Compound, Space group, System, measured, Functional, Remark, E_surf [J/m^2]
AlGaNP(11-20) surface, No. 156, 7.0 Å thick film, -, PET-MAD-S 1.6 (machine-learned potential), -, 0.47
ordered In0.5Ga0.25Al0.25Sb(0 1 0) surface, No. 8, 9.1 Å thick film, -, DFT (r2SCAN), -, 0.49
PbSi2C3(1 0 0) surface, No. 44, 6.5 Å thick film, -, DFT (PBE), -, 1.99
VNbO5(1 0 0) surface, No. 31, 9.3 Å thick film, -, DFT (r2SCAN), doubtful: it includes the strain energy of another functional's geometry, 0.69
simple cubic germanium(1 1 1) surface, -, 4.6 Å thick film, "Ge (Fd-3m): surface energy = 1.06 J/m² ((111) face, specific surface energy of cleavage plane, near liquid nitrogen temperature)", DFT (PBEsol), -, 0.79
CsCl-type LiAg, Pm-3m, "(110) surface, 4.4 Å film", -, PET-OMat-S (machine-learned potential), -, 0.61
antifluorite Li2Te, Fm-3m, "(111) surface, 7.4 Å film", -, DFT (LDA), doubtful: it includes the strain energy of another functional's geometry, 0.34
BeCdSn2P4, I-4, "(100) surface, 8.5 Å film", -, PET-OMAD-S (machine-learned potential), -, 0.81
rock-salt RbCl, Fm-3m, "(001) surface, 9.8 Å film", -, PET-OMat-S+D3(BJ) (machine-learned potential), -, 0.19
ordered MgSe0.4Te0.6(1 0 0) surface, No. 12, 13.7 Å thick film, -, rSCAN, doubtful: it includes the strain energy of another functional's geometry, 0.38
WCoP(1 0 0) surface, No. 62, 5.8 Å thick film, -, DFT (PBE), -, 2.83
ZnMg5O6(0 1 0) surface, No. 65, 19.0 Å thick film, -, PBE+D3(BJ), doubtful: it includes the strain energy of another functional's geometry, 1.35
WMo2Ge4Si2, C2/m, "(001) surface, 18.7 Å film", -, DFT (PBE), doubtful: it includes the strain energy of another functional's geometry, 1.33
ordered Sc0.75In0.25N(0 1 0) surface, No. 12, 8.0 Å thick film, -, DFT (PBE), doubtful: it includes the strain energy of another functional's geometry, 2.36
FeB-type titanium monoboride(0 1 0) surface, -, 6.1 Å thick film, -, DFT (PBEsol), -, 3.49
MgLi4(1 0 0) surface, No. 12, 6.8 Å thick film, -, DFT (PBE), doubtful: it includes the strain energy of another functional's geometry, 0.56